DFT results

r2SCAN+U gives MnFeF5 in C2/c a maximum local magnetic moment of 4.14 μB, a magnetization of 0.00 T and an energy gain of the FM state over the most stable alternative spin configuration of -86 meV per magnetic atom.
r²SCAN predicts that the (-111) triclinic LiLa4MoTc2O12 surface in #2 (remark: may be polar) has a specific surface energy of 1.38 J m-2.
r²SCAN predicts that half-Heusler HfIrBi in #216 has a density ρ of 14.57 g cm⁻³, a formation energy ΔE_cp relative to the most competing phases of -3 meV/atom, an E_coh per atom of 5.96 eV per atom and a total density of states (TDOS) at E_F of 0.00 per eV per atom.
r²SCAN gives the (0001) surface plane of hexagonal boron nitride (BN) in #194 a valence band maximum below the vacuum level of 6.06 eV.
r2SCAN+U predicts that triclinic Y2Co(SO4)2(TeO3)2 in #2 (remark: the magnetic order is undecided) has a maximum local magnetic moment of 2.61 μB, a magnetization of 0.12 T and an energy gain of the FM state over the most stable alternative spin configuration of -1 meV per magnetic atom.
r2SCAN+rVV10 gives tetragonal Li2HgSiTe4 in #82 a density ρ of 5.13 g cm⁻³, a formation energy ΔE_cp relative to the most competing phases of 9 meV/atom and an E_coh per atom of 2.87 eV per atom.
G₀W₀@HSE06 gives monoclinic Mg2CdTe3 in #9 a minimum direct energy gap E_g from HSE06-based G₀W₀ of 3.38 eV and a G0W0 offset of the lowest direct gap above the band gap (HSE06 starting point) of 0.00 eV.
r2SCAN+rVV10 gives triclinic TaO2(NO3) in #2 a calculated min. direct gap of 3.98 eV.
r2SCAN+rVV10 gives orthorhombic ordered ZnTe0.6Se0.4 in #17 a V/N of 25.7 A^3/atom.
r2SCAN+rVV10 predicts that orthorhombic SnWO5 in #63 has an enthalpy of formation of -2.04 eV per atom.
r²SCAN gives monoclinic aluminium orthoborate (AlBO3) in #15 a calculated V(dE_g/dV) of -13.17 eV, a pressure coefficient of the energy gap (dE_g/dp) of 50.1 meV per GPa and a calculated direct-gap volume deformation potential a_V of -13.31 eV.
r2SCAN+rVV10 predicts that monoclinic BiGaTiS5 in #11 has a density ρ of 4.54 g cm⁻³, a formation energy ΔE_cp relative to the most competing phases of 42 meV/atom and an E_coh per atom of 4.16 eV per atom.